According to DFT-PBEsol, trigonal Ga2AlPAs2 in P3m1 has an elastic modulus C13 of 36.99 GPa, an elastic modulus C33 of 151.2 GPa, an elastic modulus C44 of 39.13 GPa, a Poisson's ratio (Voigt–Reuss–Hill average) of 0.254, a Vickers hardness H_V from an empirical formula of 6.731 GPa and a longitudinal sound velocity v_l (polycrystalline) of 5.542 km s⁻¹. According to PET-OMat-S (machine-learned potential), Co3Pd in P-3m1 (-3% uniaxial strain along [0001]) has an average volume per atom of 12.0 Å^3/atom. According to PET-OMAD-S+D3(BJ) (machine-learned potential), orthorhombic InAlPSb in Pmm2 (ε_[001] = -3%, uniaxial) has a lowest ω_opt(Γ) (< 0 if imaginary) of 54.11 cm^-1. At the r2SCAN+D3(BJ) level, monoclinic BiBr in C2/m (cell parameters taken from BiI) shows an avg. NN distance r_NN of 2.969 Å and a mean bond length between the Br site and its 2 nearest neighbours of 2.949 Å. At the DFT-r2SCAN level, trigonal Ag2Au7Sn2Bi in P3m1 shows an electronic DOS in a window of about ±0.4 eV centered on the Fermi energy of 0.256 states/eV per atom. At the DFT-PBE level, a 2D form of MoSSe (in-plane strain: +1%, biaxial) (remark: doubtful) shows an E_vac − E_VBM of 5.08 eV. At the DFT (LDA) level, trigonal Nb2SSe2Te in P3m1 (+0.5% biaxial strain parallel to (0001)) shows an electronic DOS in a window of about ±0.2 eV centered on the Fermi energy of 0.967 states/eV per atom. At the HSE06@PBE level, orthorhombic GeSi2O6 in C222 shows a theoretical E_gap of 6.41 eV.